Calculated properties

Mg2C (Fm-3m), Si on C's site; DD-RSH-CAM; E(+/0) - E_VBM: 0.08 eV; E_CBM - E(+/0): 1.47 eV